Computed values

| compound | space group | system | method | remark | result |
|---|---|---|---|---|---|
| hydroxylated α-cristobalite SiO₂(101) with 4.9 single silanols per nm² | - | reaction O-Ru(C5H5)* + H2O → O-Ru(OH)* + CpH (co-reactant's ligand exchange; following O-H* + RuCp2 → O-Ru(C5H5)* + CpH; the grafted Ru is bonded to one O and one OH of the surface), periodic surface cell, 1.63 nm² | r2SCAN+rVV10 | this method missed its lab check on barriers; a lower path may exist; a spin crossing wasn't calculated | Ea (relative to the adsorbed state) 1.33 eV; saddle-point energy relative to the separated reactants 0.35 eV; reverse activation barrier with an intermediate as starting state 0.48 eV; max(Ej − Ei) over all states i and later states j of the reaction path, including the desorbed state 3.30 eV |
| an adlayer of atomic O on Al/Rh-terminated RhAl(110) | - | 1.01 nm² cell | rev-vdW-DF2 | - | electron work function at a surface coverage of 7.9 nm⁻² 6.12 eV; mean Bader partial charge summed over each adsorbate, at 7.9 adsorbates per square nanometer -1.45 e |
| the gas-phase dissociation CF3OCH3 → CF3OCH2 + H | - | parent molecule: methyl trifluoromethyl ether | r2SCAN-D4//ωB97X-D3(BJ) | not checked against measurements | bond dissociation energy (BDE) at 0 K 4.05 eV |
| amorphous HfO2 with 6.7 OH per nm² | - | reaction O-H* + Hf(NMe2)4 → O-Hf(NMe2)3* + HNMe2 (Hf(NMe2)4 = tetrakis(dimethylamido)hafnium) at a full inhibitor layer of ethanol (bound by EtOH + OH* → C2H5O* + H2O; 5.9 per nm²), less one molecule per cell,, 1.19 nm² cell | ωB97M-V//r2SCAN+rVV10 | not checked against measurements; one patch of a glass that a learned potential made | ΔEr for forming the adsorbed products from the non-interacting reactants -0.61 eV |
| amorphous InGaZnO4 of low density (4.75 g/cm³) | - | O atom (bonded to 2 Ga and 1 Zn; 2.74 Å from the defect) at an O vacancy holding one H (charge +1; as H on metal; the missing O was bonded to 1 Ga and 2 Zn; nearest metals Ga at 1.8 Å, Zn at 2.1 Å, Zn at 2.8 Å, In at 3.1 Å and Ga at 3.7 Å) | LAK on r2SCAN geometries | such values missed their lab check; a learned potential made the glass | C_Q(¹⁷O) 5.05 MHz |
| oxygen vacancy near the Al₂O₃/Si(001) interface | - | 0.2 Å into the amorphous Al2O3 from interface 1, the upper (001) face of Si against Al2O3, total charge +2, reaction: H in the O vacancy + H on a nearby anion → the vacancy + H2 | r²SCAN | one path at one site in one model; may include a change elsewhere in the stack; only H's modes are counted; not checked against measurements | ΔE_ZPE‡ (forward, H) -0.165 eV; forward-barrier shift from zero-point motion with deuterium -0.117 eV; zero-point energy correction to the reverse barrier for hydrogen -0.043 eV; change in reverse barrier height due to zero-point energy, D case -0.030 eV; ZPE correction to the reaction energy (H) -0.122 eV; difference in zero-point energy between products and reactants, with deuterium -0.086 eV |
| Cu at the coincidence interface of Rh(111) with β-Si3N4(0001) | - | one solute atom per 1.56 nm², matched at 25:3 surface cells, rotated by 30°, Si3N4 strained by 2% and 2% | r²SCAN | not checked against measurements; an idealized interface, with no sites tried inside the Si3N4; the host has moments that may be an artifact; may not be fully relaxed | fracture-surface segregation energy of a solute in Rh, from a bulk substitutional site to the Rh fracture surface, negative if bound -0.33 eV |
| silicon | - | C_{Si}-Clᵢ associate, charge -1, Cs but nearly C3v symmetry, local vibrational mode: the highest of 3 | r²SCAN | - | fraction of the mode's kinetic energy localized on the defect's C atom 0.80; higher of the kinetic energy distribution (KED) fractions for the 2 silicon atoms 1.90 Å from the defect's carbon 0.11; mode KE fraction on one Si at 1.90 Å from defect C (lower of 2 values) 0.09; angular deviation from ⟨110⟩ of the motion of the carbon atom in the defect 5 deg |
| RhCl(PF₃)₂ + SiH₄ → Rh(SiH₃)(PF₃)₂ + HCl (silylation, gas phase) | - | - | ωB97X-D3(BJ) | - | change in entropy from reactants to products at 298 K and 1 bar 5.8 J/(mol K); ΣZPE(products) − ΣZPE(reactants) -2.8 kJ/mol |
| Si₂H₆* on N(CH₃)₂-precovered Mo(110), 4.5 N(CH₃)₂ nm⁻² | - | cell cross-section 1.12 nm^2 | rev-vdW-DF2 | it may split as it lands | max. Si-H bond length (adsorbate) 1.50 angstrom; adsorbate Si–Si bond length 2.35 angstrom |
| Al,Ce-codoped polar orthorhombic (Pca2_1) HfO₂ with Al on 6.25% and Ce on 3.12% of the cation sites and compensating vacancies on 1.56% of the O sites | - | zero stress, one Hf₂₉Al₂CeO₆₃ SQS supercell, coherent switching path through the t-phase | HSE06 on r2SCAN+rVV10 geometries | the tetragonal structure is distorted | theoretical bandgap energy (at the transition state) 3.8 eV |
| buckled-dimer Si₀.₅Ge₀.₅(100)p(2×2) surface without adsorbates | - | Cl atom (bonded to Si of the surface) of reacted SiHCl3 (split into Cl2HSi (on Ge) and Cl (on Si)), θ = 0.82 nm⁻² | PBEsol ΔSCF on r2SCAN+rVV10 geometries | its lab check passed, but had no case like this; one random arrangement of the alloy; other products may be lower | Cl 2p3/2 binding energy (referenced to the vacuum level of the adsorbate-free surface, calibrated to one measured line) 203.85 eV |
| a-Ta₂O₅ with an OH site density of 4.7 sites/nm² | - | reaction O-[C4H12NSi]* + Hf(NMe2)4 → O-Hf(NMe2)3* + [C4H12NSi]NMe2 (Hf(NMe2)4 = tetrakis(dimethylamido)hafnium) at a full inhibitor layer of bis(dimethylamino)dimethylsilane (bound by SiMe2(NMe2)2 + H* → SiC4H12N* + C2H7N; 3.1 per nm²), less one molecule per cell,, simulation cell cross-section 1.27 nm² | rev-vdW-DF2//r2SCAN+rVV10 | not checked against measurements; one patch of a glass that a learned potential made; other bonds change too; the slab has a lower form | ΔEr for forming the adsorbed products from the non-interacting reactants 0.44 eV; ΔE_rxn (separated reactants → separated products) -0.39 eV |
| niobium | #229 | suspended 0.99 nm diameter [111]-oriented nanowire, 12-atom repeat unit | r²SCAN | not checked against measurements; the relaxation wasn't fully converged; magnetic here, unlike the bulk, perhaps spuriously | E − E_bulk per atom at 0 K 1.087 eV atom⁻¹; (E − E_bulk)/A at 0 K (A the nominal surface area) 2.35 J/m2 |
| hexagonal lanthanum oxide | - | V_{O} defect, lowest-energy structure taken separately for each charge | r²SCAN | not checked against measurements | relaxation volume (charge state +2, electron reservoir at the VBM) 3.6 Å³; relaxation volume in charge state +2 with the Fermi level at the conduction band minimum 4.2 Å³; change in formation energy per unit tensile biaxial strain in the (001) plane for charge state +2 with the Fermi level at the valence band maximum 65 meV/%; ∂E_form/∂ε for [100] uniaxial loading with free lateral relaxation, tensile strain positive, charge +2, Fermi energy at the VBM 12 meV/% |
| polar orthorhombic (Pca21) Hf0.5Zr0.5O2 with La on 6.25% of the cation sites and compensating vacancies on 1.56% of the O sites | - | (111) film at +3% biaxial strain, one quasi-random Hf15Zr15La2O63 cell, uniform polarization reversal with oxygen crossing the cation planes, through Pbcm | r²SCAN | the same calculation in r2SCAN+rVV10 missed its lab check; real films switch at far lower fields | Ec (intrinsic, max. path slope, forward) 14.1 MV/cm; backward-switching intrinsic Ec, from the steepest gradient of the energy–polarization path 17.1 MV/cm |
| gaseous ZrF3(NH2) | - | name: amidotrifluorozirconium | ωB97M-V//ωB97X-D3(BJ) | - | change in cation energy upon geometry optimization from the neutral structure -0.76 eV |
| amorphous Si₃N₄ surface with 4.3 NH₂ and 4.3 NH groups per nm² | - | Zr atom (bonded to 3 N and 5 C, and to N of the surface) of intact adsorbed ZrCp(NMe2)3, θ = 0.86 nm⁻² | PBEsol ΔSCF on r2SCAN+rVV10 geometries | not checked against measurements; one small patch, and a learned potential made the glass; the surface is metastable, as it has a lower form; partly dissociated, with a bond stretched by over 18%; a bond of the surface opens; less sure for a transition metal in a compound | core-level Zr 3d5/2 binding-energy shift (relative to Zr bonded to 3 N and 5 C in gaseous ZrCp(NMe2)3) 0.01 eV |
| gaseous NbFCl3 | - | name: trichlorofluoroniobium | binary-encounter-Bethe (BEB) theory on Hartree-Fock orbitals with an ωB97M-V threshold | not checked against measurements; Hartree-Fock's electronic state may differ from DFT's | electron-impact TICS at 70 eV 13.2 Å²; electron-impact TICS at 100 eV 13.0 Å²; electron-impact TICS at 200 eV 10.5 Å²; electron-impact TICS at 500 eV 6.28 Å²; electron-impact TICS at 1000 eV 3.83 Å² |
| Σ43 (335)[1-10] symmetric tilt grain boundary in fcc Al | - | - | LAK + Landauer transport | the same calculation in r2SCAN missed its lab check | resistance–area product (RA) 0.360 fΩ m²; mean reflection coefficient for electrons 33.1 %; conductance per area from the Landauer formula 0.9208 ×10¹⁵ S/m² |
| Hf in place of one Mo atom 1.5 Å below the Si-terminated Mo3Si(110) surface | - | - | rev-vdW-DF2 | - | perpendicular height of hafnium measured from the outermost atoms of the clean surface -1.41 angstrom; off-site displacement of Hf 0.13 angstrom; shortest d(Hf–Mo) 2.49 angstrom; shortest d(Hf–Si) 2.69 angstrom; Bader charge of the hafnium atom 1.05 e; maximum host-atom displacement 0.10 angstrom |
| amorphous mixed oxide of indium, gallium and zinc in the atomic proportions 3:2:1 | - | O atom (bonded to 3 In and 1 Ga at 1.87 to 2.40 Å), melt-quench model no. 1, without defects | r2SCAN with semicore states | such values missed their lab check; a learned potential made the glass | C_Q(¹⁷O) -2.51 MHz |
| ordered In₀.₁₂₅Al₀.₈₇₅N | #8 | Ni_{In} defect, chemically ordered alloy, elemental reservoirs (Δμi = 0 for all species) | rev-vdW-DF2 with HSE06 band edges | not checked against measurements | E_form (EF at midgap) 1.32 eV; defect charge state q (EF at midgap) 0.00 e |
| Hf₀.₅Zr₀.₅O₂ (T phase, P42/nmc symmetry) | - | on a (011) polar-phase template at -2% epitaxial strain, in its own energetically favored orientation, one Hf₁₆Zr₁₆O₆₄ quasirandom configuration | DFT-LDA | not checked against measurements | minimum pseudocubic lattice parameter 4.998 angstrom; intermediate-length cell edge in the pseudocubic setting 4.999 angstrom; longest pseudocubic lattice constant 5.094 angstrom |
| theta-alumina | - | F_{O}-Hᵢ associate, charge state 0, 3-fold coordinated O site, C1 symmetry | PBEsol at r2SCAN's lattice | - | defect bond length d_H-Al (shortest) 1.618 angstrom; mean F–Al distance (defect F to 2 Al neighbours) 1.898 angstrom |
| CrB-type tantalum monoboride | - | - | r2SCAN+rVV10//rev-vdW-DF2 | not checked against measurements | heat of formation at 298 K from harmonic phonons -0.908 eV atom⁻¹ |
| amorphous indium zinc oxide with an atomic In:Zn ratio of 1:5 | - | O atom (bonded to 1 In and 3 Zn; 2.78 Å from the defect) at an O vacancy holding two H (charge 0; as two H on metals; the missing O was bonded to 1 In and 3 Zn; nearest metals Zn at 2.0 Å, Zn at 2.1 Å, In at 2.4 Å, Zn at 2.6 Å and Zn at 2.6 Å) | r²SCAN | not checked against measurements; a learned potential made the glass; with the core hole its sign may differ | initial-state O 1s core-level shift (CLS) from the mean O binding energy in the defect-free film 0.45 eV; O 1s binding energy shift in the initial-state approximation, relative to the same atom without the defect 0.54 eV |
| a-TiO₂ with an OH site density of 4.1 sites/nm² | - | H2 adsorbed on a full inhibitor layer of (dimethylamino)trimethylsilane (bound by SiMe3(NMe2) + H* → SiC3H9* + C2H7N; 3.4 per nm²), simulation cell cross-section 1.46 nm² | rev-vdW-DF2//r2SCAN+rVV10 | r2SCAN+rVV10 missed its lab check on layers' densities and losses; one patch of a glass that a learned potential made | molecular adsorption energy (negative if bound) -0.09 eV |
| As–Cd pair (neutral atoms, isolated) | - | lowest electronic state found, positive when Cd carries the partial positive charge | scalar-relativistic r2SCAN | - | net electric dipole at a pair distance of 0.7 Å -1.83 D; net electric dipole at a pair distance of 0.8 Å -1.54 D; net electric dipole at a pair distance of 0.9 Å -0.52 D; net electric dipole at a pair distance of 1 Å 0.25 D; net electric dipole at a pair distance of 1.1 Å -0.33 D; net electric dipole at a pair distance of 1.2 Å 0.22 D |
| Ti3SiC2 | P63/mmc | (0001) top surface, current along [11-20], single crystal with fully diffuse surfaces | r2SCAN + a Boltzmann size-effect model | not checked against measurements; its bulk resistivity comes from a calculation that missed its lab check | electrical resistivity as a 5 nm thin film at 295 K 26.3 μΩ cm; electrical resistivity as a 10 nm thin film at 295 K 21.8 μΩ cm; electrical resistivity as a 20 nm thin film at 295 K 19.5 μΩ cm |
| gas-phase dissociative ionization e⁻ + In(OMe)3 → In(OMe)2⁺ + OCH3 + 2 e⁻ | - | - | PBE0-D3(BJ)//ωB97X-D3(BJ) | not checked against measurements | thermochemical threshold Eth(0 K) 10.01 eV |
| CH₄ on the Si-terminated C49-TiSi₂(021) surface (a < c < b) | - | - | r2SCAN+rVV10//rev-vdW-DF2 | the same calculation in rev-vdW-DF2 missed its lab check on binding energies | harmonic ΔG_ads at 200 °C, 10 Pa 0.68 eV; harmonic ΔG_ads at 300 °C, 10 Pa 0.83 eV; harmonic ΔG_ads at 400 °C, 10 Pa 0.98 eV |